Calculated properties

## monoclinic Fe3 Se5 Ta1 (#7)
r2SCAN+rVV10 results
density: 5.79 g/cm³
energy above competing phases: 82 meV/atom
cohesive energy: 4.55 eV/atom